Computed values

a single Ta adatom on Re(0001)
functional: r2SCAN+rVV10
distance to the closest Re atom at the transition state for the easiest surface hop: 2.40 angstrom
perpendicular height at the transition state for the most favourable hop, referenced to the clean surface's highest atom: 1.89 angstrom
Bader charge at the saddle point of the lowest-barrier hop: 0.60 e
unsigned Hirshfeld spin moment of the adatom in the transition state for the easiest hop: 0.00 Bohr magnetons